Simulation summary

We ran r2SCAN meta-GGA on La2TiCoO6 in Fm-3m (at 16 GPa) and found that its net magnetic moment μ is 0.10 Bohr magnetons per atom.

We ran DFT (PBEsol) on MnScSr2O5F in Pmmm (in the Sr2GaMnO5F lattice) and found that its net magnetic moment μ is 0.30 Bohr magnetons per atom.